{"compound": "ε-indium(III) sulfide", "system": "(0001) face, 5.9 Å slab", "method": "DFT-PBEsol", "mean distance to the nearest neighbour [Å]": 2.447, "distance between the film's outermost nuclei [Å]": 3.188, "shortest distance between two atoms [Å]": 2.402}
{"compound": "rhombohedral nickel trialuminide (NiAl₃)", "space_group": "R3̄m, #166", "system": "(112̄0) face, 4.3 Å slab", "method": "DFT-PBE", "mean distance to the nearest neighbour [Å]": 2.520, "distance between the film's outermost nuclei [Å]": 2.925, "shortest distance between two atoms [Å]": 2.389}
{"compound": "CdHgS2", "space_group": "P3m1", "system": "(11-20) surface, 6.2 Å film", "method": "DFT-PBEsol", "mean distance to the nearest neighbour [Å]": 2.469, "distance between the film's outermost nuclei [Å]": 4.432, "shortest distance between two atoms [Å]": 2.432}
{"compound": "tetragonal PbSn₄SeTe₄", "space_group": "I4mm, #107", "system": "(1 1 0) face, 6.4 Å slab", "method": "DFT-PBE", "mean distance to the nearest neighbour [Å]": 2.925, "distance between the film's outermost nuclei [Å]": 3.362, "shortest distance between two atoms [Å]": 2.711}
{"compound": "ScInN2", "space_group": "R-3m", "system": "(10-10) surface, 5.6 Å film", "method": "DFT-PBEsol", "mean distance to the nearest neighbour [Å]": 2.083, "distance between the film's outermost nuclei [Å]": 4.398, "shortest distance between two atoms [Å]": 1.991}
{"compound": "rhombohedral rhodium(III) oxide (Rh₂O₃)", "space_group": "R3̄c, #167", "system": "(0001) face, 6.9 Å slab", "method": "DFT-PBEsol", "mean distance to the nearest neighbour [Å]": 1.968, "distance between the film's outermost nuclei [Å]": 5.662, "shortest distance between two atoms [Å]": 1.914}
{"compound": "monoclinic Re₂SiGe", "space_group": "P2₁, #4", "system": "(0 0 1) face, 9.7 Å slab", "method": "DFT-PBEsol", "mean distance to the nearest neighbour [Å]": 2.425, "distance between the film's outermost nuclei [Å]": 8.835, "shortest distance between two atoms [Å]": 2.336}
{"compound": "GaSe", "system": "sheet", "method": "DFT-r2SCAN", "mean distance to the nearest neighbour [Å]": 2.442, "height between the outermost atoms [Å]": 5.215, "lattice constant a [Å]": 3.770, "lattice constant b [Å]": 22.24, "mean distance from Se to its 3 nearest neighbours [Å]": 2.471}
{"compound": "Ta2NbTe6", "space_group": "C2/m", "system": "(010) surface, 3.6 Å film", "method": "DFT-PBEsol", "mean distance to the nearest neighbour [Å]": 2.663, "distance between the film's outermost nuclei [Å]": 2.800, "shortest distance between two atoms [Å]": 2.660}
{"compound": "SnMoS4", "space_group": "Cm", "system": "sheet, 1 layer", "method": "PBE+D3(BJ)", "mean distance to the nearest neighbour [Å]": 2.452, "height between the outermost atoms [Å]": 3.138, "lattice constant a [Å]": 3.298, "lattice constant b [Å]": 6.221}
{"compound": "BiSbSTe2", "system": "sheet", "method": "DFT-r2SCAN", "mean distance to the nearest neighbour [Å]": 2.961, "height between the outermost atoms [Å]": 6.979, "lattice constant a [Å]": 4.214, "lattice constant b [Å]": 7.322, "mean distance from S to its 6 nearest neighbours [Å]": 2.979}
{"compound": "rhombohedral Sn₂Si₃C₂Ge₃", "space_group": "R3m, #160", "system": "(112̄0) face, 3.7 Å slab", "method": "DFT-r2SCAN", "mean distance to the nearest neighbour [Å]": 2.094, "distance between the film's outermost nuclei [Å]": 2.881, "shortest distance between two atoms [Å]": 1.778}
{"compound": "trigonal TiNbC", "space_group": "P3m1, #156", "system": "(112̄0) face, 4.6 Å slab", "method": "DFT-PBEsol", "mean distance to the nearest neighbour [Å]": 2.036, "distance between the film's outermost nuclei [Å]": 2.951, "shortest distance between two atoms [Å]": 2.004}
{"compound": "cubic Ni₂CuZn", "space_group": "Fm3̄m, #225", "system": "(1 1 0) face, 6.0 Å slab", "method": "DFT-PBEsol", "mean distance to the nearest neighbour [Å]": 2.402, "distance between the film's outermost nuclei [Å]": 4.120, "shortest distance between two atoms [Å]": 2.369}
{"compound": "wurtzite-derived β-copper gallium oxide", "system": "(1 0 0) face, 10.7 Å slab", "method": "DFT-PBEsol", "mean distance to the nearest neighbour [Å]": 1.857, "distance between the film's outermost nuclei [Å]": 8.873, "shortest distance between two atoms [Å]": 1.801}
{"compound": "BaCuCoAs2", "space_group": "I-4m2", "system": "(100) surface, 4.1 Å film", "method": "DFT-PBE", "mean distance to the nearest neighbour [Å]": 2.473, "distance between the film's outermost nuclei [Å]": 4.062, "shortest distance between two atoms [Å]": 2.265}